At the PBE0-D3(BJ) on a saddle from the learned potential OrbMol-v2 level, the vapor-phase conversion of Zr(C2H5)Cl3 and Zn(C2H5)2 into Zr(C2H5)2Cl2 and Zn(C2H5)Cl by exchange of ligands (remark: not checked against measurements; DFT didn't confirm this saddle) shows a transition-state electronic energy relative to the separated reactants (singlet path) of -20.2 kJ/mol.
At the r2SCAN-D4 on a saddle from the learned potential OrbMol-v2 level, the homogeneous gas-phase protolytic reaction between MoHF5 and H2 producing MoH2F4 and HF (remark: not checked against measurements; DFT didn't confirm this saddle) shows a transition-state electronic energy relative to the separated reactants (singlet path) of 89.5 kJ/mol.
At the PBE0-D3(BJ) on a saddle from the learned potential OrbMol-v2 level, the gas-phase abstraction SiH3N(CH3)2 + F → SiH2N(CH3)2 + HF (remark: not checked against measurements; DFT didn't confirm this saddle) shows a transition-state electronic energy relative to the separated reactants (doublet path) of -10.4 kJ/mol.
At the PW6B95-D3(BJ) on a saddle from the learned potential OrbMol-v2 level, the homogeneous gas-phase protolytic reaction between RhCl(CO)2 and CH3SH producing Rh(CH3S)(CO)2 and HCl (remark: not checked against measurements; DFT didn't confirm this saddle) shows a transition-state electronic energy relative to the separated reactants (singlet path) of -19.5 kJ/mol.